Simulation summary

Crystal	Symmetry	Functional	C13 [GPa]	C33 [GPa]	C44 [GPa]
ordered AlAs0.5Sb0.5	P-4m2, No. 115	DFT (PBE)	42.57	90.15	43.98
AlYN2	R-3m, No. 166	DFT (PBEsol)	97.35	418.9	107.8